Calculated properties

## tetragonal C4Hf4Nb (I4/m, no. 87), -3% (001) biaxial strain, out-of-plane dimension fixed
r2SCAN meta-GGA results
N(E) within ~0.2 eV of E_F: 0.433 states/eV per atom
strain energy per atom: 42.95 meV/atom
mean in-plane stress σ_∥ (positive = tensile): -18.16 GPa

## rhombohedral Cd6S3Se4Sn (R3m, no. 160)
PET-OMAD-S (machine-learned potential) results
lowest q = 0 optical phonon frequency ν_opt (minus sign if imaginary): 31.20 cm^-1

## ZrTiIr6 (Fm-3m), +0.8% uniaxial strain along [001]
TM results
N(E) within ~0.2 eV of E_F: 0.717 states/eV per atom
strain energy per atom: 0.885 meV/atom
uniaxial tensile stress (negative in compression): 2.790 GPa

## rhombohedral HgPb3S2Se2 (R3m, no. 160)
r2SCAN meta-GGA results
V/N: 34.2 A^3/atom

## cubic Li2O8Ti3Zn (P213, no. 198), (001) plane strained biaxially by -0.8%
rigid-ion Morse (force field) results
V/N: 10.5 A^3/atom

## tetragonal CoNi5Pt2 (I4/mmm, no. 139), -1.5% [001] uniaxial strain
r2SCAN meta-GGA results
V/N: 11.9 A^3/atom

## In6MoO12 (R-3)
HSE06 hybrid DFT results
calculated minimum direct band gap: 3.695 eV

## monoclinic I4O12RbSc (C2, no. 5)
SOGGA results
calculated minimum direct band gap: 3.594 eV